Simulation summary

BaBiO(BO3) (Pnma)
functional: r2SCAN meta-GGA
quadrupole coupling size (Bi): 992 MHz
highest NQR line (Bi): 164 MHz
field gradient Vzz (B): 3.09 ×10²¹ V/m²
field gradient's asymmetry (B): 0.12
quadrupole coupling size (B): 3.03 MHz
highest NQR line (B): 1.52 MHz

Hf4CoGe (hafnium cobalt germanide) (No. 124)
functional: r2SCAN meta-GGA
quadrupole coupling size (Co): 15.0 MHz
highest NQR line (Co): 3.21 MHz
field gradient Vzz (Ge): 13.4 ×10²¹ V/m²
field gradient's asymmetry (Ge): 0.00
quadrupole coupling size (Ge): 63.7 MHz
highest NQR line (Ge): 10.6 MHz

Rb2Fr3IO6 (No. 12)
functional: r2SCAN meta-GGA
quadrupole coupling size (I): 31.9 MHz
highest NQR line (I): 9.54 MHz

NbMnLaBaO6 (No. 1)
functional: r2SCAN+U
quadrupole coupling size (La): 55.3 MHz
highest NQR line (La): 11.7 MHz
field gradient Vzz (Mn): -0.87 ×10²¹ V/m²
field gradient's asymmetry (Mn): 0.23
quadrupole coupling size (Mn): 6.98 MHz
highest NQR line (Mn): 2.07 MHz

KRbGeSeS2 (No. 12)
functional: r2SCAN+rVV10
quadrupole coupling size (K): 1.20 MHz
highest NQR line (K): 0.682 MHz
field gradient Vzz (Ge): -8.63 ×10²¹ V/m²
field gradient's asymmetry (Ge): 0.76
quadrupole coupling size (Ge): 40.9 MHz
highest NQR line (Ge): 6.49 MHz

Ba4As2P (I-42d)
functional: r2SCAN+rVV10
quadrupole coupling size (As): 14.9 MHz
highest NQR line (As): 7.49 MHz
field gradient Vzz (P): 0.81 ×10²¹ V/m²
field gradient's asymmetry (P): 0.00

intermetallic La2NiGa7 (No. 115)
functional: r2SCAN meta-GGA
quadrupole coupling size (Ni): 4.94 MHz
highest NQR line (Ni): 2.47 MHz

Ca6AsN2Br3 (C2/m)
functional: r2SCAN meta-GGA
quadrupole coupling size (N): 0.514 MHz
highest NQR line (N): 0.389 MHz

intermetallic MnPdAu2 (No. 119)
functional: r2SCAN meta-GGA
quadrupole coupling size (Pd): 45.1 MHz
highest NQR line (Pd): 13.5 MHz

Zr2CrIn (P4/mmm)
functional: r2SCAN meta-GGA
quadrupole coupling size (Cr): 13.9 MHz
highest NQR line (Cr): 6.94 MHz
field gradient Vzz (In): -1.38 ×10²¹ V/m²
field gradient's asymmetry (In): 0.00
quadrupole coupling size (In): 25.8 MHz
highest NQR line (In): 4.30 MHz

Ru5Hf2GeB2 (No. 127)
functional: r2SCAN meta-GGA
quadrupole coupling size (Ge): 32.4 MHz
highest NQR line (Ge): 5.39 MHz
field gradient Vzz (B): 0.11 ×10²¹ V/m²
field gradient's asymmetry (B): 0.52
quadrupole coupling size (B): 0.105 MHz
highest NQR line (B): 0.055 MHz

SrLaCuSi3 (strontium lanthanum copper silicide) (No. 69)
functional: r2SCAN meta-GGA
quadrupole coupling size (La): 8.70 MHz
highest NQR line (La): 1.83 MHz
field gradient Vzz (Cu): 2.81 ×10²¹ V/m²
field gradient's asymmetry (Cu): 0.19
quadrupole coupling size (Cu): 15.0 MHz
highest NQR line (Cu): 7.53 MHz

intermetallic HfNiPt6 (No. 123)
functional: r2SCAN meta-GGA
quadrupole coupling size (Ni): 37.3 MHz
highest NQR line (Ni): 18.7 MHz

VTiCAs (No. 187)
functional: r2SCAN meta-GGA
quadrupole coupling size (V): 0.551 MHz
highest NQR line (V): 0.118 MHz
field gradient Vzz (C): 0.12 ×10²¹ V/m²
field gradient's asymmetry (C): 0.00

Nd3BeCrS7 (neodymium beryllium chromium sulfide) (No. 173)
functional: r2SCAN meta-GGA
quadrupole coupling size (Cr): 3.57 MHz
highest NQR line (Cr): 1.78 MHz

Sr2Pd6Ge (C2/m)
functional: r2SCAN meta-GGA
quadrupole coupling size (Ge): 40.5 MHz
highest NQR line (Ge): 6.72 MHz

MgCu4Sb2 (magnesium copper antimonide) (No. 136)
functional: r2SCAN meta-GGA
quadrupole coupling size (Cu): 7.72 MHz
highest NQR line (Cu): 4.10 MHz
field gradient Vzz (Sb): 14.1 ×10²¹ V/m²
field gradient's asymmetry (Sb): 0.60
quadrupole coupling size (Sb): 186 MHz
highest NQR line (Sb): 52.5 MHz

AlCuAt4 (No. 82)
functional: r2SCAN+rVV10
quadrupole coupling size (Al): 0.728 MHz
highest NQR line (Al): 0.218 MHz
field gradient Vzz (At): 92.9 ×10²¹ V/m²
field gradient's asymmetry (At): 0.75

ZrAc2N2S2 (No. 139)
functional: r2SCAN meta-GGA
quadrupole coupling size (S): 1.10 MHz
highest NQR line (S): 0.551 MHz

FeAg2SbO6 (No. 14)
functional: r2SCAN+U
quadrupole coupling size (Sb): 97.1 MHz
highest NQR line (Sb): 27.6 MHz

Pd5GeSb (P4/mmm)
functional: r2SCAN meta-GGA
quadrupole coupling size (Sb): 34.0 MHz
highest NQR line (Sb): 10.2 MHz

intermetallic CaLaAg2 (No. 123)
functional: r2SCAN meta-GGA
quadrupole coupling size (La): 26.2 MHz
highest NQR line (La): 5.61 MHz
field gradient Vzz (Ag): -0.93 ×10²¹ V/m²
field gradient's asymmetry (Ag): 0.00

CsNbS6 (cesium niobium sulfide) (No. 9)
functional: r2SCAN+rVV10
quadrupole coupling size (Nb): 33.3 MHz
highest NQR line (Nb): 5.45 MHz

intermetallic Ba2Zn3Ga4Al (No. 115)
functional: r2SCAN meta-GGA
quadrupole coupling size (Al): 5.63 MHz
highest NQR line (Al): 1.69 MHz